Calculated properties

HSE06 hybrid DFT predicts that a (100) slab of Hg1 Mg2 Se5 Zn2 [I$\bar{4}$m2] (slab thickness = 6.2 Å) has an ionisation energy of 5.92 eV. r2SCAN+rVV10 predicts that a (100) slab of Cs1 H1 O1 [Pnma] (slab thickness = 6.6 Å) has an ionisation energy of 3.78 eV. vdW-DF3-opt2 predicts that an atomically thin sheet of Ca1 Cl2 O2 Pb2 [C2/m] (2-layer) has an ionisation energy of 6.21 eV. r2SCAN meta-GGA predicts that an atomically thin sheet of silicon disulfide has an ionisation energy of 6.78 eV. HISS predicts that a (110) slab of Cd2 O1 Se1 [I$\bar{4}$2d] (slab thickness = 5.9 Å) has an ionisation energy of 6.49 eV. HSE06 hybrid DFT predicts that a (100) slab of Ag1 I2 Tl1 [I4/mcm] (slab thickness = 8.2 Å) has an ionisation energy of 6.56 eV. DFT (PBEsol) predicts that the (010) surface of TlGaO2 [Ima2] (4.0 Å film) has an ionisation energy of 5.47 eV. rev-vdW-DF2 predicts that a sheet of TaS2H [R3m] (1 layer) has an ionisation energy of 6.87 eV. HSE06 hybrid DFT gives a (10$\bar{1}$0) slab of Mg1 Pb3 S2 Se2 [R$\bar{3}$m] (slab thickness = 5.9 Å) an ionisation energy of 5.19 eV. r2SCAN meta-GGA gives an atomically thin sheet of Pt3 S3 Se5 V1 [Cm] (2-layer) (remark: doubtful) an ionisation energy of 5.51 eV. optB86b-vdW predicts that an atomically thin sheet of vanadium(V) oxide [C2/m] (1 ML) has an ionisation energy of 8.87 eV. r2SCAN meta-GGA gives a (110) slab of Cs2 H2 S4 Th1 [P$\bar{1}$] (slab thickness = 6.5 Å) an ionisation energy of 4.81 eV. WC gives a (010) slab of Pb3 S2 Se1 [P2$_{1}$/m] (slab thickness = 6.3 Å) an ionisation energy of 4.52 eV. optB86b-vdW gives a (10$\bar{1}$0) slab of Ca1 O3 Sr2 [P$\bar{3}$m1] (slab thickness = 12.3 Å) an ionisation energy of 3.30 eV. r2SCAN+rVV10 predicts that a (100) slab of Cd3 S3 Se2 Zn2 [Imm2] (slab thickness = 8.1 Å) has an ionisation energy of 5.99 eV. r2SCAN meta-GGA predicts that the (100) surface of K3OBr [P4/mbm] (10.9 Å film) has an ionisation energy of 1.55 eV.